Calculated properties

Calculations on Ag7Zn2Sn2 (space group No. 8) with r²SCAN yield a Fermi-level density of states of 0.23 per eV per atom.
Calculations on Cr2Rh2N (space group No. 166) with r²SCAN yield a shortest Cr–N distance of 2.00 Å and a shortest Cr–Rh distance of 2.59 Å.
With r2SCAN+rVV10, we obtain for Au2Bi3 (space group C2/c) an absorption cross section per unit volume of a small sphere in water from 400 to 700 nm of 13 μm²/μm³ and an absorption cross section per unit volume of a small sphere in water from 700 to 1350 nm of 2.3 μm²/μm³.
Calculations on Sc2CoGaSe (space group No. 129) with r²SCAN yield a shortest Co–Ga distance of 2.43 Å, a shortest Sc–Co distance of 2.69 Å and a shortest Sc–Se distance of 2.73 Å.